{"formula": "corundum (Al2O3)", "case": "defect pair of a silicon atom occupying an aluminum lattice site and a chlorine atom occupying an oxygen lattice site, charge +1, spin 1/2, about C1 symmetry, nucleus: O with 1 Si at 1.72 Å and 3 Al at 1.89 to 2.15 Å, 1.72 Å from the atom with the most spin", "xc": "r²SCAN on HSE06 geometries", "remark": "this charge is never the stable one; in a test radical the isotropic part was over 25% off the all-electron value", "¹⁷O hyperfine coupling (Axx + Ayy + Azz)/3 [MHz]": -67.1, "¹⁷O dipolar hyperfine coupling T (A∥ = a_iso + 2T) [MHz]": -6.81}
{"formula": "monoclinic HfO2", "case": "defect pair of a sulfur atom occupying an oxygen lattice site and a lutetium atom occupying a hafnium lattice site, charge 0, spin 1/2, on the O site with 3 Hf at a mean 2.08 Å, about C1 symmetry, nucleus: O with 3 Hf at 2.06 to 2.23 Å and 1 S at 2.35 Å, 2.35 Å from the atom with the most spin", "xc": "DFT-HSE06", "remark": "this charge is never the stable one", "¹⁷O hyperfine coupling (Axx + Ayy + Azz)/3 [MHz]": -55.1, "¹⁷O dipolar hyperfine coupling T (A∥ = a_iso + 2T) [MHz]": -46.5, "¹⁷O quadrupolar coupling constant CQ [MHz]": -3.11, "η": 0.30, "local spin population from Voronoi analysis [electrons]": 0.276, "local s-channel spin population (PAW-sphere projection) [electrons]": 0.008}
{"formula": "monoclinic ZrO2", "sg": "P21/c", "case": "In on Zr's site, charge 0, spin 1/2, about C1 symmetry, nucleus: O with 2 Zr at 2.04 to 2.11 Å and 1 In at 2.10 Å, 2.72 Å from the atom with the most spin", "xc": "PBEsol on HSE06 geometries", "remark": "a lower, rearranged state exists", "¹⁷O hyperfine coupling (Axx + Ayy + Azz)/3 [MHz]": -4.51, "¹⁷O dipolar hyperfine coupling T (A∥ = a_iso + 2T) [MHz]": -5.69, "¹⁷O quadrupolar coupling constant CQ [MHz]": -2.37, "local spin population from Voronoi analysis [electrons]": 0.035}
{"formula": "ordered Hf0.5Zr0.5O2", "sg": "Pc", "case": "defect pair of an yttrium atom occupying a zirconium lattice site and a lanthanum atom occupying a zirconium lattice site, polar orthorhombic phase, Hf and Zr in alternate (001) planes, charge -1, spin 1/2, about C1 symmetry, nucleus: O with 1 Hf at 2.06 Å, 1 O at 2.12 Å, 1 Y at 2.23 Å and 1 La at 2.29 Å, with the most spin", "xc": "r²SCAN on HSE06 geometries", "remark": "this charge is never the stable one; in a test radical the isotropic part was over 25% off the all-electron value", "¹⁷O hyperfine coupling (Axx + Ayy + Azz)/3 [MHz]": -82.6, "¹⁷O dipolar hyperfine coupling T (A∥ = a_iso + 2T) [MHz]": -83.7}
{"formula": "B1 MgO", "case": "defect pair of a fluorine atom occupying an oxygen lattice site and a boron atom occupying a magnesium lattice site, charge +1, spin 1/2, about Cs symmetry, nucleus: O with 1 B at 1.51 Å and 5 Mg at 2.09 to 2.46 Å, 1.51 Å from the atom with the most spin", "xc": "r²SCAN on HSE06 geometries", "remark": "in a test radical the isotropic part was over 25% off the all-electron value", "¹⁷O hyperfine coupling (Axx + Ayy + Azz)/3 [MHz]": -53.1, "¹⁷O dipolar hyperfine coupling T (A∥ = a_iso + 2T) [MHz]": -5.38}